1. CdPt₆Zn₃ in P2₁/m, no. 11, face: (0 0 1): r2SCAN meta-GGA γ_(001) for the most stable termination 1.37 J/m2, work function Φ of the (001) surface (lowest-energy termination) 3.85 eV
2. BaAgTeF in P4/nmm: r2SCAN+rVV10 γ_(001) for the most stable termination 0.66 J/m2
3. In2GeSe in I-42d, face: (0 0 1): r2SCAN+rVV10 γ_(001) for the most stable termination 0.64 J/m2
4. AgCdZnGaS4 in I-4: r2SCAN+rVV10 γ_(001) for the most stable termination 0.682 J/m2